compound & case & method & Ba 6s share of the extra electron's orbital in the relaxed anion [%] & share of the extra electron's orbital in the relaxed anion that lies outside the free atoms' occupied shells [%] & root-mean-square radius of the extra electron's orbital in the relaxed anion [Å] \\
\hline
gaseous BaF2 & name: barium difluoride & ωB97M-V//ωB97X-D3(BJ) & 59 & 40 & 3.9 \\